Calculated properties

La3Nb2N6 (I4/mmm); phonons alone in r2SCAN, at 300 K; electronic mean free path ℓ at T = 300 K: 6.7 nm
D022-Ga3Ti; phonons alone in PBEsol, at 300 K; electronic mean free path ℓ at T = 300 K: 12.9 nm
rock-salt YAs (Fm-3m); phonons alone in r2SCAN, at 300 K; electronic mean free path ℓ at T = 300 K: 30.5 nm
cubic zirconium(III) nitride; phonons alone in PBEsol, at 300 K; electronic mean free path ℓ at T = 300 K: 6.2 nm